Simulation summary

Within r²SCAN, In migration by the interstitial mechanism in Ti2N in P42/mnm is found to have a magnetic moment of In (at the transition state) of 0 μB, a relaxation volume (at the transition state) of 19.1 Å³, a shortest In-Ti distance (at the transition state) of 2.36 Å and a shortest In-N distance (at the transition state) of 2.55 Å.